First-principles data

Task: estimate the r2SCAN result for a Zn atom (bonded to 4 O at 1.93 to 2.00 Å) in amorphous In-Ga-Zn-O (In:Ga:Zn = 3:1:1) (defect-free, melt-quenched sample 6) (remark: such values missed their lab check; a learned potential made the glass).
Answer: C_Q(⁶⁷Zn) -5.8 MHz and EFG asymmetry parameter η 0.65

Q: What does PBEsol give for platinum atoms randomly occupying nickel lattice sites in nickel monoaluminide (No. 221) (defect-to-lattice-site ratio 25.0:100, corresponding to 50% of the nickel positions)?
A: The atomic RMSD from ideal lattice sites is 0.11 angstrom and the ε_max, largest principal strain against the volume-matched perfect crystal, in any cell, ±2 pp is 0.9 %.

Q: What does r2SCAN molecular dynamics give for the recoil ejection of AlF from the surface of initially bare Al(111), then modified (added F: 4.8 per nm²) (kick along the outward normal to the group AlF as a whole with ligands that it shared with its neighbours, which has 8 Al-Al and 1 F-Al bonds to the surface and whose Al lies 4.36 Å below the highest atom, 0.83 nm² cell at 0 K, one trajectory after a recoil of 5.486 eV)?
A: The normal kinetic energy of AlF at 12.57 fs is 4.52 eV, the normal kinetic energy of AlF at 25 fs is 3.03 eV, the normal kinetic energy of AlF at 38.59 fs is 1.80 eV, the normal kinetic energy of AlF at 59.81 fs is 1.06 eV, the normal kinetic energy of AlF at 88.81 fs is 0.61 eV and the normal kinetic energy of AlF at 118.23 fs is 0.55 eV.

Q: What does optB88-vdW//rev-vdW-DF2 give for the reaction Al(dmap)I2* → Al(dmap)I* + I* on Al/Cu-terminated η2-CuAl(001) (axes b < c < a) (dmap: 1-dimethylamino-2-propoxide) (remark: this method puts whole depositions too far uphill)?
A: The reaction energy E_rxn, non-interacting separate adsorbates is -0.25 eV.

Task: estimate the transition-state theory with Eckart tunneling on PBE0-D3(BJ)//ωB97X-D3(BJ) result for the gas-phase abstraction Ir(EtCp)(CO)2 + CH3 → Ir(cyclo[C(CH2CH2)CHCHCHCH])(CO)2 + CH4 (remark: not checked against measurements).
Answer: log₁₀ of the second-order rate constant (cm³ molecule⁻¹ s⁻¹) in the infinite-pressure limit at 100 °C -18.4, log₁₀ of the second-order rate constant (cm³ molecule⁻¹ s⁻¹) in the infinite-pressure limit at 200 °C -17.6, log₁₀ of the second-order rate constant (cm³ molecule⁻¹ s⁻¹) in the infinite-pressure limit at 300 °C -16.9 and log₁₀ of the second-order rate constant (cm³ molecule⁻¹ s⁻¹) in the infinite-pressure limit at 400 °C -16.4

Q: What does LAK with a full core hole on r2SCAN geometries give for an O atom (of a hydroxyl; neighbours Zn at 1.99 Å (which has 5 O), Zn at 2.03 Å (4 O), Zn at 2.15 Å (5 O); H at 0.967 Å; 0.97 Å from the defect) at interstitial H (charge +1; as a hydroxyl; nearest metals Zn at 2.2 Å, Zn at 2.3 Å, Zn at 2.5 Å, Zn at 2.8 Å and Zn at 2.9 Å) in amorphous indium zinc oxide with an atomic In:Zn ratio of 1:5 (1 eV broadening applied, energy calibrant: measured ZnO peak) (remark: such values missed their lab check; a learned potential made the glass)?
A: The O K-edge onset energy (σ = 0.25 Mb) is 531.99 eV, the absorption-weighted mean photon energy ⟨E⟩ at the O K edge from 528 to 548 eV is 539.39 eV, the photon energy of the 1st of 5 absorption maxima at the oxygen K edge is 532.8 eV, the O K-edge absorption peak energy (2nd of 5 peaks) is 536.2 eV, the O K-edge absorption peak energy (3rd of 5 peaks) is 538.7 eV and the X-ray absorption peak energy Ep (O K edge, 4th of 5 peaks) is 542.3 eV.

Q: What does r2SCAN give for CdTe (F-43m) with Sb on 3.12% of the Te sites (4.5×10²⁰ cm⁻³) (periodic array of neutral dopants, at the undoped r2SCAN+rVV10 lattice) (remark: not checked against measurements)?
A: The mean stress-free linear lattice strain is -0.028 %, the fractional lattice constant change divided by dopant number density is -0.63 Å^3 and the calculated ΔEg from dopant-induced strain only is 0.003 eV.

Q: What does r2SCAN give for a Si dangling bond with three Si back-bonds in the near-interface region of Si(001) covered by HfSiO4 (0.6 Å into the Si from interface 1, the upper (001) face of Si against HfSiO4, total charge 0, reaction: Si• + H2S → Si-SH + H) (remark: one path at one site in one model; a route with other bond changes is lower; the released atom ends up bonded, not free; an end point may not be fully relaxed; more than one step, with one saddle converged; not checked against measurements)?
A: The reverse barrier is 0.37 eV.

Q: What does DD-r2SCAN give for Hf on Y's site next to Si on Y's site in cubic Y2O3 (Ia-3) (in its lowest form at each charge) (remark: not checked against measurements)?
A: The relaxation volume at charge -1, Fermi level at the top of the valence band is -1.4 Å^3 and the relaxation volume for q = -1, EF at the CBM is -6.0 Å^3.

Task: estimate the PW6B95-D3(BJ)//ωB97X-D3(BJ) result for the reactant complex of the gas-phase ligand exchange Rh(CH2CHCH2)3 + Al(N(CH3)2)3 → Rh(CH2CHCH2)2(N(CH3)2) + Al(CH2CHCH2)(N(CH3)2)2 (multiplicity = 1) (remark: not checked against measurements).
Answer: enthalpy at 298 K with respect to the infinitely separated reactants -35.3 kJ mol⁻¹

Task: estimate the PBEsol ΔSCF on r2SCAN+rVV10 geometries result for a C atom (in CO; bonded to O, and to 3 Rh of the surface; one of 2 alike) of the adsorbed product of the step Co(C5H5)(CO)* → Co(C5H5)* + CO* (earlier: CoCp(CO)2 dissociates at its bond to CO) on bare (111)-oriented rhodium surface (θ = 1.01 nm⁻²) (remark: not checked against measurements; may be in another magnetic state; the product may have lower forms).
Answer: vacuum-referenced C 1s binding-energy shift ΔEb (adsorbate-free work function φ added) from C attached to O and Co in gaseous (η⁵-C₅H₅)Co(CO)₂ -2.16 eV

Task: estimate the PBEsol result for Sb/Ru(10-10) (single adatom) (remark: not checked against measurements).
Answer: adsorption energy referenced to the isolated gas-phase atom (negative if bound) -5.534 eV